GGA-PBEsol predicts that C4H14F2CoN2O6 [P21/c] has a ⟨d⟩ from the F site to its 5 NNs of 1.967 Å.